First-principles data

HfO2 (Pca21), P on O's site, on the 4a site with 3 Hf + 1 O neighbours at a mean 2.21 Å
functional: r²SCAN with HSE06 band edges
remark: an unsure finite-size correction; the host's gap may be too narrow; this method missed its lab check
transition level above valence band (+7/+3): 2.40 eV
transition level below conduction band (+7/+3): 3.69 eV

α-quartz SiO2 (P3221), Sn on Si's site next to interstitial F, charge 0, spin 1/2, about C1 symmetry, nucleus: Si with 4 O at 1.60 to 1.62 Å, 3.98 Å from the atom with the most spin
functional: r²SCAN on HSE06 geometries
remark: HSE06, which gave the structure, may spread the hole too far
net spin on the atom (in its Voronoi cell): 0.000 electrons

the transition state of the gas-phase reaction Ru(C6H6) + Si(OH)4 → RuH(OSi(OH)3)(C6H6), singlet path; second reactant: a molecular model of a silanol, in a model with no Si-H; surface modeled: silica
functional: ωB97X-D3(BJ)
remark: another of the model's groups binds in the highest saddle, which may lie too low
magnitude of the imaginary frequency: 1158 cm-1
Ru-O distance (additional bond between the two reactants): 2.26 Å
Ru-O Mayer bond order (additional bond between the two reactants): 0.27
total Hirshfeld charge on the first reactant's atoms: 0.13 e

diamond cubic Si (Fd-3m), B on Si's site next to interstitial C, charge 0, spin 1/2, about C2v symmetry, nucleus: Si with 1 B at 2.04 Å and 3 Si at 2.34 to 2.39 Å, 2.97 Å from the atom with the most spin, mean of 2 alike
functional: r²SCAN on HSE06 geometries
net spin on the atom (in its Voronoi cell): 0.060 electrons

Mg-Ge co-doped wurtzite AlN with 8.33% Mg and 8.33% Ge on the cation sites, fully relaxed, single Al40Mg4Ge4N48 SQS
functional: DFT (r2SCAN)
longitudinal sound speed along c at open circuit: 10.49 km/s

TaF adsorbed on Al-terminated Al3Ta(110)
functional: RPBE//rev-vdW-DF2
remark: the same calculation in rev-vdW-DF2 missed its lab check
formation energy (against Ta(s), HF(g) and H2(g)): -0.24 eV

intermediate in the aqueous cleavage of the Si-O bond of Si(CH3)(OH)2-OSiH3 (a cluster model of a low-k organosilicate) by acid hydrolysis with H3O⁺, 3 further explicit waters, etchant at 1 mol/L, associative path; at this point: adduct
functional: B3LYP-D4/C-PCM
Si-O distance (bond to the leaving group): 1.847 Å

Y adatom on Al-terminated D019 Al3Y(10-11), most stable termination, unreconstructed
functional: DFT (r2SCAN)
remark: this method missed its lab check on pure metals' adatoms; its lowest form is Y on Al's site plus Al adatom; a lower path may exist; uses lower magnetic states in which it wasn't relaxed; this ideal face wouldn't be stable in equilibrium
migration barrier (across [010]): 1.37 eV
activation energy of diffusion, formation plus migration (across [010], stoichiometric crystal at 300 °C): 2.85 eV
migration barrier counted from the lowest metastable state on its path (across [010]): 0.98 eV

rearranged bare (010)-oriented beta-Ga2O3 surface after adsorbing 7.3 × 10¹⁴ H atoms/cm², 1.37 nm² surface cell
functional: HSE06//r²SCAN+rVV10
remark: a rebuilt layer, which a real surface needn't reach
highest occupied level of the slab's upper half (relative to vacuum): -7.17 eV
lowest unoccupied level of the slab's upper half (relative to vacuum): -2.38 eV

Ti diffusion along the Σ5(310)[001] symmetric tilt GB in bcc Mo
functional: DFT (PBEsol)
remark: the same calculation in r2SCAN missed its lab check
migration barrier of the pair of substitutional Ti and a vacancy on Mo sites (along [001]): 1.70 eV
migration barrier of the pair of substitutional Ti and a vacancy on Mo sites (along [1-30]): 1.70 eV
migration barrier of the Ti interstitial or interstitialcy (along [001]): 0.79 eV
migration barrier of the Ti interstitial or interstitialcy (along [1-30]): 1.19 eV

Cu(111) with no preadsorbed species, band of the bend of NH bonded to C and two Cu (the 3rd highest in wavenumber of 4 such; one mode per cell) at the reacting site after the step aniline → NHPh* + H* (aniline dissociates at a bond to H), cell area 0.9 nm²
functional: r²SCAN+rVV10
remark: the product may have lower forms
share of the named motion in the band: 49 %

gas-phase dissociative electron attachment e⁻ + TiCl3(NHtBu) → TiCl2(NHtBu) + Cl⁻
functional: r²SCAN-D4//ωB97X-D3(BJ)
remark: not checked against measurements
thermochemical threshold energy at 0 K: 0.78 eV

Ca/Zr co-substituted Al0.75Sc0.25N in the layered hexagonal phase, kept flat, with cation-site fractions of 4.17% and 4.17%, respectively, fully relaxed, single Al32Sc12Zr2Ca2N48 SQS
functional: r²SCAN+rVV10
effective coordination number of Ca: 4.9
mean bond length of Ca: 2.253 Å
effective coordination number of N: 4.4
mean bond length of N: 2.015 Å

glassy InGaZnO4, O atom (bonded to 2 Ga and 2 Zn at 1.86 to 2.15 Å), quenched structure 1, no defects
functional: r²SCAN with semicore states
remark: such values missed their lab check; a learned potential made the glass
quadrupole coupling C_Q of ¹⁷O: -3.18 MHz

amorphous In-Ga-Zn oxide (In:Ga:Zn = 1:1:4), O atom (bonded to 1 Ga and 3 Zn; 3.14 Å from the defect) at an O vacancy (charge 0; the missing O was bonded to 1 Ga and 3 Zn; nearest metals Zn at 1.5 Å, Ga at 1.6 Å, Zn at 2.2 Å, Zn at 2.6 Å and Zn at 2.8 Å)
functional: DFT (r2SCAN)
remark: not checked against measurements; a learned potential made the glass; includes a lasting rearrangement of the glass; with the core hole its sign may differ
initial-state O 1s binding-energy shift (relative to its element's mean in the defect-free film): 0.05 eV
initial-state O 1s binding-energy shift (relative to the same atom without the defect): -0.15 eV

tetragonal MoSi2 (I4/mmm), C11b-type, stress-relaxed [001] tensile test, constant hydrostatic P = 4 GPa, stress and strain referenced to the unstretched crystal at P
functional: DFT (r2SCAN)
strain enthalpy (at 1% tensile strain): 2.1 meV/atom
strain enthalpy (at 2.5% tensile strain): 12.7 meV/atom
strain enthalpy (at 5% tensile strain): 47.2 meV/atom
strain enthalpy (at 7.5% tensile strain): 98.6 meV/atom
strain enthalpy (at 10% tensile strain): 161.9 meV/atom